Simulation summary

Compound & Space group & System & Method & Remark & Relative energy taking the C2 atomic ordering with 50% unlike-species pairs as zero [meV/atom] \\
\hline
Cu2Ga2S3Se & C2 & C2 order with 42% unlike pairs & MS2 & doubtful: it includes the strain energy of another functional's geometry & 2.666 \\
ZnAl2P2I2 & Fmm2, orthorhombic & C2-type order, 100% pairs of dissimilar atoms & GGA-PBE & - & -17.20 \\
In3PAs2 & C2, monoclinic & C2-type order, 56% pairs of dissimilar atoms & PBE0 & doubtful: it includes the strain energy of another functional's geometry & 0.899 \\